Computed values

Within r2SCAN, W₂Si in Fddd is found to have a bulk modulus B of 300 GPa.